{"compound": "Ag on the Al site at the (101)[010] symmetric tilt grain boundary in θ-CuAl2", "system": "substitutional at an Al site 2.4 Å from the GB plane, one solute per 0.92 nm²", "method": "DFT (r2SCAN)", "remark": "not checked against measurements; a lower structure of the clean boundary exists", "segregation energy from substitutional solution in the CuAl2 bulk (negative when the solute is bound) [eV]": -0.14}